First-principles data

gaseous Nb(OMe)2⁺, triplet, cation of: dimethoxoniobium
functional: ωB97X-D3(BJ)
distance from the niobium centre to a ligand oxygen atom: 1.847 Å
angle subtended at Nb by two O atoms: 180 degrees